DFT results

| compound | symmetry | case | functional | remark | result |
|---|---|---|---|---|---|
| cubic AlFeOsTi | F-43m, no. 216 | - | DFT (LDA) | - | density of states within about 0.2 eV of the Fermi level 0.922 states/eV per atom; mean Fermi velocity 2.733 10⁵ m/s; spin polarisation near the Fermi level -27.27 %; largest spin moment on one atom 0.569 μB; magnetocrystalline anisotropy (positive for an easy axis) 0.000 meV/atom; magnetocrystalline anisotropy per volume (positive for an easy axis) 0.000 MJ/m³ |
| trigonal SnHf2S4Se2 | P-3m1, no. 164 | - | HSE06+D3(BJ) | - | calculated band gap 1.21 eV |
| hexagonal BiLiCa | P63/mmc, no. 194 | - | DFT-r2SCAN | - | volume 26.1 Å³/atom |
| tetragonal UPO | P4/nmm, no. 129 | - | BEEF-vdW | - | formation energy -1.96 eV/atom |
| tetragonal Pt6MoNb | P4/mmm, no. 123 | - | DFT-PBEsol | - | volume 15.3 Å³/atom |
| trigonal PtCu2 | P-3m1, no. 164 | - | DFT-r2SCAN | - | volume 13.1 Å³/atom |
| triclinic C18H10Cl2 | P-1, no. 2 | - | r2SCAN+D3(BJ) | doubtful: the cell isn't fully relaxed | mean electron effective mass 4.39 m_e |
| triclinic Hg2Cu4SiGeS4Se4 | P1, no. 1 | - | DFT-r2SCAN | - | volume 21.2 Å³/atom |
| Sc3IrRhPb | I4/mmm | I4/mmm order with 100% unlike pairs | vdW-DF-cx | doubtful: it includes the strain energy of another functional's geometry | formation energy -0.83 eV/atom |
| tetragonal Ni2UP2 | I4/mmm, no. 139 | - | DFT-PBEsol | - | net magnetic moment 0.33 μB/atom |
| monoclinic Zn2Pd2AgAu2 | C2/m, no. 12 | - | PET-OMat-S (machine-learned potential) | without LO-TO splitting | highest zone-center phonon frequency 195 cm-1 |
| trigonal W7Ti2 | P-3m1, no. 164 | +2.4% strain applied along the [1-100] axis | EAM (force field) | - | volume 16.5 Å³/atom |
| orthorhombic IrTi3 | Immm, no. 71 | - | DFT-HSE06 | - | bulk modulus 178 GPa |
| monoclinic C8H12 | C2/c, no. 15 | - | PBEsol+D3(BJ) | - | calculated smallest direct gap 5.760 eV |
| monoclinic AlGa2N3 | Cm, no. 8 | Cm chemical order, 50% hetero-pairs | DFT (LDA) | - | formation energy -1.13 eV/atom |
| orthorhombic Ni5IrWTa | Amm2, no. 38 | - | DFT-PBEsol | - | lowest optical phonon at the zone centre (negative if imaginary) 93.73 cm⁻¹ |